Al1 Au4 (I4/m) | r²SCAN | mean Bader atomic volume of gold 19.9 Å3 | mean Bader atomic volume of aluminum 5.5 Å3
Ca2 Cu1 O6 W1 (P21/c) | r2SCAN+U | mean Bader atomic volume of calcium 11.3 Å3 | mean Bader atomic volume of copper 8.9 Å3 | mean Bader atomic volume of tungsten 8.4 Å3 | mean Bader atomic volume of oxygen 12.7 Å3
C28H24Cu2N6O12 (P-1) | r2SCAN+rVV10 | mean Bader atomic volume of nitrogen 10.4 Å3 | mean Bader atomic volume of hydrogen 5.2 Å3 | mean Bader atomic volume of copper 9.9 Å3 | mean Bader atomic volume of carbon 9.3 Å3 | mean Bader atomic volume of oxygen 16.1 Å3
CsMnN2 (Cmce) | r²SCAN | mean Bader atomic volume of cesium 33.8 Å3 | mean Bader atomic volume of manganese 8.9 Å3 | mean Bader atomic volume of nitrogen 16.6 Å3